Computed values

Compound  Symmetry  Functional  Result
Li₂MnSnSe₄  I4̄, tetragonal  r2SCAN  largest longitudinal piezoelectric strain coefficient 3.4 pC/N; largest longitudinal piezoelectric stress coefficient 0.13 C/m²; largest transverse coefficient e31,f of a clamped film 0.13 C/m²; hydrostatic piezoelectric coefficient 0.0 pC/N; largest piezoelectric shear coefficient 7.27 pC/N
melilite-type K₂CoV₂O₇  -  r²SCAN+U  largest longitudinal piezoelectric strain coefficient 0.9 pC/N; largest longitudinal piezoelectric stress coefficient 0.02 C/m²; largest transverse coefficient e31,f of a clamped film 0.08 C/m²; hydrostatic piezoelectric coefficient 0.0 pC/N; largest piezoelectric shear coefficient 3.9 pC/N
Ca3Mo2O7  Cmc21  r2SCAN  largest longitudinal piezoelectric strain coefficient 5.0 pC/N; largest longitudinal piezoelectric stress coefficient 0.43 C/m²; largest transverse coefficient e31,f of a clamped film 0.57 C/m²; hydrostatic piezoelectric coefficient 0.6 pC/N; least principal strain coefficient in a field along the polar axis -3.8 pC/N; largest piezoelectric shear coefficient 6.5 pC/N
ZrV₂O₆  Cm, monoclinic  r²SCAN+U  largest longitudinal piezoelectric strain coefficient 12.0 pC/N; largest longitudinal piezoelectric stress coefficient 1.87 C/m²; largest transverse coefficient e31,f of a clamped film 1.80 C/m²; hydrostatic piezoelectric coefficient 4.8 pC/N; largest piezoelectric shear coefficient 20.2 pC/N
Ag₂MnGeSe₄  I4̄, tetragonal  r2SCAN  largest longitudinal piezoelectric strain coefficient 6.9 pC/N; largest longitudinal piezoelectric stress coefficient 0.24 C/m²; largest transverse coefficient e31,f of a clamped film 0.32 C/m²; hydrostatic piezoelectric coefficient 0.0 pC/N; largest piezoelectric shear coefficient 17.0 pC/N
Y₃CoO₆  Cmc2₁, orthorhombic  r2SCAN  largest longitudinal piezoelectric strain coefficient 2.8 pC/N; largest longitudinal piezoelectric stress coefficient 0.27 C/m²; largest transverse coefficient e31,f of a clamped film 0.46 C/m²; hydrostatic piezoelectric coefficient 1.88 pC/N; least principal strain coefficient in a field along the polar axis -0.6 pC/N; largest piezoelectric shear coefficient 7.5 pC/N
CrTiO₃(OH)  Pmc2₁, orthorhombic  r²SCAN+U  largest longitudinal piezoelectric strain coefficient 3.3 pC/N; largest longitudinal piezoelectric stress coefficient 0.37 C/m²; largest transverse coefficient e31,f of a clamped film 0.67 C/m²; hydrostatic piezoelectric coefficient 0.7 pC/N; largest piezoelectric shear coefficient 6.0 pC/N
MnZrO3  R3c  r2SCAN  largest longitudinal piezoelectric strain coefficient 3.8 pC/N; largest longitudinal piezoelectric stress coefficient 0.48 C/m²; largest transverse coefficient e31,f of a clamped film 0.79 C/m²; hydrostatic piezoelectric coefficient 1.5 pC/N; least principal strain coefficient in a field along the polar axis -1.7 pC/N; largest piezoelectric shear coefficient 8.6 pC/N